DFT results

| Crystal | Space group | Method | Energy of formation [eV per atom] |
|---|---|---|---|
| CIn2Nb3 | P4132 | r²SCAN | -0.3 |
| B6Co2Gd | Immm | r²SCAN | -0.4 |